DFT results

## zinc-blende SiGe in F-43m, Cr on Si's site, an ordered alloy, charge 0, spin 1, about Td symmetry
DD-PBE0 on HSE06 geometries results
remark: may be spin-contaminated
total spin population on the Cr atoms: 3.18 electrons
total spin population on the Ge atoms: -0.84 electrons
total spin population on the Si atoms: -0.34 electrons